DFT results

When diffusion of interstitial Ga in ordered Hf<sub>0.5</sub>Zr<sub>0.5</sub>O<sub>2</sub> in Pc (an ordered alloy, path: the lowest for long-range travel along one line, charge +1) is calculated with DFT (r2SCAN) (remark: a rival form or path lies close; it may have changed its form; not checked against measurements), the activation energy for migration under +2% biaxial strain in the (001) plane is 1.160 eV.
We ran RPBE//rev-vdW-DF2 on the reaction NH* → H* + N* on N-terminated ε-TaN(10-11) and found that its E<sub>TS</sub> − E<sub>IS</sub>, with the adsorbed reactant as initial state is 1.62 eV.